Q: What does PBE give for ordered In0.5Ga0.5AlO3 in R3, no. 146 (uniaxial [1-100] strain of +1.5%)?
A: The energy relative to the unstrained cell is 1.831 meV/atom and the uniaxial stress, positive in tension is 3.878 GPa.

Task: estimate the PBEsol result for corundum-type Cr2O3 ((0001) in-plane biaxial strain of -0.5%).
Answer: strain normal to the (0001) plane 0.554 %

Q: What does PBEsol give for BaCd2CSe in P3m1, no. 156 ((0001) in-plane biaxial strain of +2%)?
A: The volume is 23.7 Å³ per atom.

Task: estimate the PBE result for Ca3Ag3P2Sb in P-6, no. 174.
Answer: formation energy -0.72 eV per atom